First-principles data

NiCu3 [Pmmm, #47], biaxially strained by -3.6% in the (001) plane
functional: GGA-PBE
remark: doubtful
E_strain: 24.94 meV atom⁻¹

ordered Ge1.5Sn1.5N4 [P-6, #174]
functional: GGA-PBE
elastic Debye temperature θD: 414.6 K

AgCu2Au [P3m1, #156]
functional: PBE+D3(BJ)
average DOS within approximately ±0.2 eV of the Fermi level: 0.297 states/eV per atom
mean carrier speed at the Fermi energy: 10.80 10⁵ m/s

ordered Sc0.25In0.25Al0.5N [P2/m, #10]
functional: PET-OMAD-S (machine-learned potential)
cell volume per atom: 10 A^3/atom